DFT results

## Ge1 Si1 Ti1 [Cmcm]
anisotropic Eliashberg theory in r2SCAN results
r2SCAN superconducting critical temperature from the anisotropic Eliashberg equations with any spin–orbit coupling (SOC) correction applied: 0.0 K

## Nb4 Si1 Zn1 [P4/mcc]
anisotropic Eliashberg theory in r2SCAN results
r2SCAN superconducting critical temperature from the anisotropic Eliashberg equations with any spin–orbit coupling (SOC) correction applied: 2.3 K